Computed values

When a Ga atom (bonded to 4 O; to 5 O without the defect; 3.59 Å from the defect) at an O vacancy holding one H (charge +1; as H on metal; the missing O was bonded to 3 In and 1 Zn; nearest metals Zn at 2.1 Å, In at 2.1 Å, In at 2.6 Å, In at 2.8 Å and Ga at 3.0 Å) in amorphous form of InGaZnO$_4$ is calculated with DFT-r2SCAN (remark: not checked against measurements; a learned potential made the glass; the structure isn't a minimum in HSE06; without the cell's charged background, about 0.2 eV higher per unit of positive charge; with the core hole its sign may differ), the initial-state Ga 1s core-level binding energy shift relative to the Ga average in the defect-free film is 0.25 eV and the defect-induced initial-state shift in the Ga 1s binding energy of the same atom is 0.14 eV.